Calculated properties

Task: estimate the r2SCAN + SOC result for BaCdAsF (P4/nmm).
Answer: undoped Seebeck coefficient (600 K) -464 μV/K and undoped Seebeck coefficient (900 K) -299 μV/K

Q: What does HSE06 + SOC give for gallium aluminum antimonide (GaAl2Sb3) (Cc)?
A: The undoped Seebeck coefficient (best conducting, 900 K) is -254 μV/K, the undoped Seebeck coefficient (second, 900 K) is -93 μV/K and the undoped Seebeck coefficient (third, 900 K) is -107 μV/K.

Q: What does HSE06 + SOC give for barium vanadium nitride (Ba4VN4) (P-1)?
A: The undoped Seebeck coefficient (300 K) is -67 μV/K, the undoped Seebeck coefficient (600 K) is -15 μV/K and the undoped Seebeck coefficient (900 K) is 0 μV/K.

Q: What does r2SCAN + SOC give for C4H6ClCuN10 (P2/c) (remark: The undoped crystal's own electrons and holes change the coefficient by 10 μV/K or more up to 10¹⁸ per cm³ at 300 K, up to 10²⁰ at 600 K and up to 10²⁰ at 900 K, and the second set's often at heavier doping and lower temperature too. Those values hang on the gap, and on giving electrons and holes the same relaxation time. r2SCAN usually makes a gap too narrow. HSE06 gives these bands a gap of 1.34 eV; The holes are so heavy that they may hop rather than move in bands, which the calculation assumes)?
A: The undoped Seebeck coefficient (third, 300 K) is -296 μV/K, the undoped Seebeck coefficient (third, 600 K) is -104 μV/K and the undoped Seebeck coefficient (third, 900 K) is -32 μV/K.

Q: What does HSE06 + SOC give for bismuth indium telluride (BiInTe3) (P21/m)?
A: The undoped Seebeck coefficient (best conducting, 300 K) is -482 μV/K, the undoped Seebeck coefficient (best conducting, 600 K) is -308 μV/K, the undoped Seebeck coefficient (best conducting, 900 K) is -212 μV/K, the undoped Seebeck coefficient (second, 300 K) is 260 μV/K, the undoped Seebeck coefficient (second, 600 K) is 145 μV/K and the undoped Seebeck coefficient (second, 900 K) is 95 μV/K.

Q: What does r2SCAN + SOC give for Ag2S (P212121) (remark: The undoped crystal's own electrons and holes change the coefficient by 10 μV/K or more up to 10²⁰ per cm³ at 300 K, up to 10²⁰ at 600 K and up to 10²⁰ at 900 K, and the second set's often at heavier doping and lower temperature too. Those values, of which some even have their sign reversed, hang on the overlap, and on giving electrons and holes the same relaxation time. r2SCAN can close a real gap. HSE06 gives these bands a gap of 0.11 eV)?
A: The undoped Seebeck coefficient (a, 300 K) is -7 μV/K, the undoped Seebeck coefficient (a, 600 K) is -12 μV/K, the undoped Seebeck coefficient (a, 900 K) is -24 μV/K, the undoped Seebeck coefficient (b, 300 K) is -105 μV/K, the undoped Seebeck coefficient (b, 600 K) is -97 μV/K and the undoped Seebeck coefficient (b, 900 K) is -88 μV/K.

Task: estimate the HSE06 + SOC result for BeZnGe2As4 (I-4).
Answer: undoped Seebeck coefficient (a, 600 K) -249 μV/K, undoped Seebeck coefficient (a, 900 K) -136 μV/K, undoped Seebeck coefficient (c, 600 K) -46 μV/K and undoped Seebeck coefficient (c, 900 K) 20 μV/K

Task: estimate the r2SCAN + SOC result for Sr2Bi2O7 (Imma) (remark: The undoped crystal's own electrons and holes change the coefficient by 10 μV/K or more up to 10¹⁸ per cm³ at 600 K and up to 10¹⁹ at 900 K, and the second set's often at heavier doping and lower temperature too. Those values, of which some even have their sign reversed, hang on the gap, and on giving electrons and holes the same relaxation time. r2SCAN usually makes a gap too narrow. HSE06 gives these bands a gap of 1.71 eV).
Answer: undoped Seebeck coefficient (600 K) -555 μV/K and undoped Seebeck coefficient (900 K) -394 μV/K